First-principles data

Crystal; Space group; System; Method; Remark; Magnetic moment per atom [Bohr magnetons per atom]; expt.
monoclinic F4GeMn; C2/c, No. 15; -; PBEsol; -; 0.83; -
tetragonal Ba2RuNbO6 (barium ruthenium niobium oxide); I4/mmm, No. 139; -; HSE06; -; 0.10; -
cubic intermetallic CrAu3; Pm-3m, No. 221; under biaxial strain of +2% in the (001) plane; r2SCAN; -; 1.15; -
hexagonal plutonium trifluoride; P63/mmc, No. 194; -; mBEEF; -; 1.25; -
orthorhombic intermetallic MoNb5Co4Ni2; Imm2, No. 44; -; PBEsol; -; 0.03; -
orthorhombic intermetallic Co2PtCu4; Imm2, No. 44; -; r2SCAN; -; 0.60; -
dhcp Co; P63/mmc; spins alternating (11-20) planes; PBEsol; -; 0.00; Co (close-packed): saturation moment per atom 1.7 μB
monoclinic EuS2 (europium sulfide); P21/c, No. 14; -; r2SCAN+SOC; -; 2.05; -
MoAl2SbO8; Cmmm; -; PBEsol+SOC; not the ground state; 0.08; -
MnNi2; P21/m; -1.5% uniaxial strain along [100]; r2SCAN; doubtful: the cells may be in different spin or electronic states, so their differences needn't come from the stated change; 0.03; -
CoGa2O6; Pnnm; spins alternating (001) planes; r2SCAN; -; 0.00; -
Sc3CoMn2; P4/mmm; -; PBEsol; -; 0.69; -
orthorhombic intermetallic Fe5Co5PtNi; Imm2, No. 44; under biaxial strain of +1% in the (001) plane; r2SCAN; -; 2.07; -
RuTaO4; P2/c; -; r2SCAN; -; 0.17; -
rutile vanadium dioxide; -; +3.6% [110]/[001] shear strain; r2SCAN; -; 0.33; -
monoclinic intermetallic TaVPd10; C2/m, No. 12; -; r2SCAN; -; 0.16; -
La3CoInS7; P63; spins alternating (0001) planes; PBEsol; -; 0.08; -
triclinic C20H16Br4FeS8Se8; P-1, No. 2; under biaxial strain of -0.8% in the (010) plane; LDA; -; 0.08; -
orthorhombic intermetallic Mn3PtPdNi7; Pmmm, No. 47; at a pressure of 3 GPa; SOGGA; -; 1.15; -
rhombohedral Mn6STe5; R3, No. 146; uniaxially strained by +0.8% along [11-20]; PBEsol; -; 0.00; -
tetragonal BaFeLaO6Ta; I-4, No. 82; [100] axis strained by -2.4%, remaining dimensions unchanged; r2SCAN-L; -; 0.40; -
Mn2Cr3AlS8; R-3m; -; PBEsol+SOC; -; 0.07; -
rhombohedral RuGaF6 (ruthenium gallium fluoride); R-3, No. 148; -; r2SCAN; -; 0.12; -
MnPt2Ga; Fm-3m; -; rSCAN; -; 1.09; -
trigonal intermetallic CoPt2Ni9; P-3m1, No. 164; under biaxial strain of -0.5% in the (0001) plane; PBEsol; -; 0.68; -
Mn2Pd4SiGe; Amm2; spins alternating (010) planes; PBEsol; -; 0.00; -
MnAl; P4/mmm; spins up-up-down; WC; -; 0.29; -
Fe2Ir2Pd3; R3m; on the lattice of Fe2Co2Pd3; HSE06; -; 1.24; -
trigonal Sr3NbFe2S9 (strontium niobium iron sulfide); P-3m1, No. 164; -; PBEsol+SOC; -; 0.43; -
rhombohedral Ba2LaRuO6 (barium lanthanum ruthenium oxide); R-3, No. 148; -; mBJ; -; 0.30; -
tetragonal intermetallic MgSc2Co; P4/mmm, No. 123; -; revTPSS; doubtful: the cell isn't fully relaxed; 0.19; -
tetragonal U2IrC2 (uranium iridium carbide); I4/mmm, No. 139; -; LDA; -; 0.22; -